DFT results

r²SCAN+U fit to orders gives CoRbO2 (#33) (transition: Néel) a Néel temperature in the mean-field approximation from a fit to the energies of magnetic configurations of 1057 K, a Weiss temperature θ from a fit to spin-configuration energies of -1164 K, a magnon bandwidth from energy mapping of 138 meV and a magnon speed from a fit to the energies of magnetic configurations of 45.6 km/s. r²SCAN+U fit to orders, mean field predicts that FeMnF6 (#15) (transition: Néel) has a Néel temperature in the mean-field approximation from a fit to the energies of magnetic configurations of 246 K. r²SCAN+U fit to orders gives FeCsO2 (#46) (transition: Néel) a Néel temperature in the mean-field approximation from a fit to the energies of magnetic configurations of 1404 K, a Weiss temperature θ from a fit to spin-configuration energies of -1497 K, a magnon bandwidth from energy mapping of 145 meV and a magnon speed from a fit to the energies of magnetic configurations of 48.4 km/s. r²SCAN+rVV10 fit to orders, mean field gives MnNaSb (#129) (transition: Néel) a Néel temperature in the mean-field approximation from a fit to the energies of magnetic configurations of 1095 K. r²SCAN+U fit to orders, mean field predicts that Co2BaO4 (#46) (transition: Néel) has a Néel temperature in the mean-field approximation from a fit to the energies of magnetic configurations of 1047 K. r²SCAN fit to orders, mean field gives Mn2NaRbP2 (#129) (transition: Néel) a Néel temperature in the mean-field approximation from a fit to the energies of magnetic configurations of 1613 K. r²SCAN+U+rVV10 fit to orders predicts that Ca4FeO5 (R-3m) (transition: Néel) has a Néel temperature in the mean-field approximation from a fit to the energies of magnetic configurations of 88 K, a Weiss temperature θ from a fit to spin-configuration energies of 87 K, a magnon bandwidth from energy mapping of 17 meV and a magnon speed from a fit to the energies of magnetic configurations of 0.4 km/s. r²SCAN+U fit to orders, mean field predicts that Ba2Fe2O5 (Pmma) (transition: Néel) has a Néel temperature in the mean-field approximation from a fit to the energies of magnetic configurations of 1061 K.